Simulation summary

monoclinic HfO2 (space group P21/c), Lu on Hf's site next to W on Hf's site
functional: PBE0
E(+/0) - E<sub>VBM</sub>: 3.41 eV
E(0/-) - E<sub>VBM</sub>: 4.10 eV
E(-/2-) - E<sub>VBM</sub>: 5.65 eV

RuPS (space group P21/c), (100) surface, ending in S over Ru, from the bulk band edges
functional: HSE
ionization energy: 5.99 eV

AgZn<sub>2</sub>InTe<sub>4</sub> (silver zinc indium telluride) (space group I-42m, #121), (110)-oriented surface, AgInTe<sub>2</sub> termination above Zn<sub>2</sub>Te<sub>2</sub>, from the bulk band edges
functional: r²SCAN+rVV10
ionization energy: 5.18 eV

Cd<sub>3</sub>BeTe<sub>4</sub> (cadmium beryllium telluride) (space group P-43m, #215), Te<sub>i</sub> defect, growth conditions most conducive to defect formation
functional: r²SCAN+rVV10 with HSE06 band edges
ΔH<sub>f</sub> (E<sub>F</sub> = E<sub>VBM</sub> + E<sub>g</sub>/2): 1.67 eV

SnO<sub>1.958</sub>Te<sub>0.042</sub> (space group P4<sub>2</sub>/mnm, #136), random alloy
functional: r²SCAN
mixing energy per atom (ΔE<sub>mix</sub>): 73.8 meV atom⁻¹
solid-solution interaction parameter W: 5.425 eV per shared site
calculated density: 6.91 g/cm3
relative volume deviation from Vegard's law: 0.3 %

orthorhombic LaGaO<sub>3</sub> (space group Pnma, #62), N<sub>O</sub> defect, crystallographic site 8d, x/a = 0.23, y/b = 0.54, z/c = 0.73
functional: HSE
E(0/-) - E<sub>VBM</sub>: 1.98 eV
E<sub>CBM</sub> - E(0/-): 3.44 eV

NbS2Cl2 (space group C2/m), (001) surface, ending in S over 2 Cl, S and 2 Nb
functional: r²SCAN+rVV10
Δz of surface S (positive away from the slab center): 0.02 Å

C13H14Cl2N2Zn (space group P21/m), (001) surface, ending in 2 H over 2 H and H2Cl, from the bulk band edges
functional: r²SCAN+rVV10
E<sub>vac</sub> − E<sub>CBM</sub>: 2.58 eV

ordered Cd<sub>0.75</sub>Zn<sub>0.25</sub>Te (110) (space group P-43m, #215), Te termination above 2 Cd and, on the other side, CdZnTe<sub>2</sub> termination above Te
functional: r²SCAN+rVV10
average surface energy: 0.38 J/m²
directionally averaged mean tensile surface stress f: 0.3 N/m

In<sub>0.75</sub>Al<sub>1.25</sub>O<sub>3</sub> (space group R-3c, #167), random alloy
functional: HSE
computed band-gap energy: 4.63 eV

AgMgGaSe3 (space group Cm), Tb on Ag's site
functional: HSE
remark: further charges may be stable; 4f levels left out
E(2+/0) - E<sub>VBM</sub>: 1.16 eV
E<sub>CBM</sub> - E(2+/0): 0.14 eV

RuSi<sub>0.375</sub>Ge<sub>0.625</sub> (space group P2<sub>1</sub>3, #198), random alloy
functional: HSE
computed min. direct gap: 0.76 eV
computed bandgap bowing coefficient b: 0.13 eV

Ge<sub>3</sub>Sb<sub>4</sub>O<sub>12</sub> (110) (space group I-43d, #220), O termination above half a layer of Sb, O and Ge
functional: r²SCAN
Δz of surface O (positive away from the slab center): -0.29 Å

L21 Pd<sub>2</sub>ZrAl, Al and Zr on each other's sites, charge: 0
functional: r²SCAN
formation energy of a pair of neighbouring anti-site defects: 1.00 eV

AuCu3-type YTl3 (space group Pm-3m), dilute Si solute
functional: r²SCAN
remark: it replaces Tl
ΔH<sub>sol</sub> at saturation: 1.15 eV
ΔV on adding the solute: -7.1 Å³ per solute atom

Tl3BSe3 (space group P21/m), Se on Tl's site, site 4f at 0.27 0.56 0.67, in the growth that favours it most
functional: r²SCAN+rVV10 with HSE06 band edges
remark: further charges may be stable
ΔH<sub>f</sub> (E<sub>F</sub> = E<sub>VBM</sub> + E<sub>g</sub>/2): 1.52 eV